According to r²SCAN+rVV10 shifted to the HSE06 gap, C9H13NO6S in P21, #4 has a direct-transition absorption onset at α = 1 × 10⁴ cm⁻¹ of 5.36 eV, a computed absorption threshold measured from the band-gap energy of 0.02 eV, a direct-transition absorption onset at α = 10 × 10⁴ cm⁻¹ of 5.38 eV, a direct contribution to the absorption coefficient at 589 nm of 0.00 per μm and an ideal solar cell efficiency for a 0.5 μm thick absorber with direct absorption only of 0.0 %.

According to r²SCAN+rVV10, NbS8P2 in Cmce, #64 has an electron band mass of 3.10 m_0.

According to r²SCAN+U, Li3V(HPO4)(PO4)(OH) in C2/m has an effective mass of electrons along the crystallographic b axis of 17 m_0.

According to DFT-r2SCAN, VYGe3 in P63/mmc, #194 has an yttrium electric field gradient (Vzz) of -0.21 ×10²¹ V/m², a (Vxx − Vyy)/Vzz at the Y site of 0.00, a vanadium electric field gradient (Vzz) of -1.60 ×10²¹ V/m², a (Vxx − Vyy)/Vzz at the V site of 0.00, a magnitude of CQ(V) of 2.01 MHz and a highest nuclear quadrupole resonance frequency of vanadium of 0.432 MHz.

According to DFT-r2SCAN, HfCr2Tl3Se6 in C2/m, #12 has a magnitude of ms(Cr) with SOC of 3.11 μ_B and a net spin moment μS from a spin-orbit calculation of 6.89 μB per formula unit.

At the r²SCAN shifted to the HSE06 gap level, SrAsO3 in P1, #1 shows a refractive index at 589 nm in a direction 36° from the a axis of 1.74, a RI at 589 nm (47° from the c axis) of 1.77 and a 589 nm refractive index along an indicatrix axis inclined at 49° to b of 1.79.

According to r²SCAN+U shifted to the HSE06 gap, FeBiO3 in Pm, #6 has a direct-transition absorption onset at α = 1 × 10⁴ cm⁻¹ of 3.66 eV, a computed absorption threshold measured from the band-gap energy of 0.57 eV, a direct-transition absorption onset at α = 10 × 10⁴ cm⁻¹ of 3.93 eV, a direct contribution to the absorption coefficient at 589 nm of 0.00 per μm and an ideal solar cell efficiency for a 0.5 μm thick absorber with direct absorption only of 0.6 %.

According to DFT-r2SCAN, Sc2ZnAl3 in Pmm2 has a volume-specific absorption cross-section σ_abs/V of a small sphere in H₂O (400–700 nm) of 15 μm²/μm³ and a volume-specific absorption cross-section σ_abs/V of a small sphere in H₂O (700–1350 nm) of 5.1 μm²/μm³.

At the DFT-r2SCAN level, InPt4Tb in F-43m, #216 shows a wavelength of the dip in R(λ) of 700 nm and a minimum reflectance of the dip of 53 %.

According to r²SCAN+rVV10, Y5GaS9 in P-1 has an electron band mass of 0.70 m_0.

At the DFT-r2SCAN level, Zn2Ir in I4/mmm, #139 shows an occupation n_5d per Ir atom of 8.5, an Ir 5d-band center vs. EF (occupied states) of -2.60 eV, an occupation n_3d per Zn atom of 10 and a Zn 3d-band center vs. EF (occupied states) of -7.42 eV.

At the DFT-r2SCAN level, CsB3O5 in P212121, #19 shows a conduction-band density-of-states effective mass of 0.55 m_0, an effective density of states at the conduction band edge at 300 K of 1e+19 per cm³, an energy distance from the lowest conduction band to the next of 0.96 eV, a valence-band hole effective mass of 11 m_0, a hole DOS mass mdh of 10 m_0 and a hole effective density of states (Nv) at 300 K of 8.5e+20 per cm³.

At the DFT-r2SCAN level, In3Ni2La3 in P-62m, #189 shows a ρ × λ (worst axis) of 26.4 ×10⁻¹⁶ Ω m².

According to r²SCAN+rVV10, C4H3KN2O4 in C2/c has an occupation n_3p per K atom of 6.0, a band center ε_3p − E_VBM of occupied K states of -11.53 eV, an occupation n_2p per C atom of 2.5, a band center ε_2p − E_VBM of occupied C states of -5.39 eV, an occupation n_2p per O atom of 4.5 and a band center ε_2p − E_VBM of occupied O states of -3.66 eV.

According to DFT-r2SCAN, Ru3Fe3V2 in R3m, #160 has an orbital-resolved DOS at EF for V 3d (eV⁻¹ per V atom) of 0.30, an orbital-resolved DOS at EF for Fe 3d (eV⁻¹ per Fe atom) of 0.16 and an orbital-resolved DOS at EF for Ru 4d (eV⁻¹ per Ru atom) of 0.12.

According to DFT-r2SCAN, Rh4FeY2B4 in Fmmm, #69 has a ρ × λ (worst axis) of 29.8 ×10⁻¹⁶ Ω m².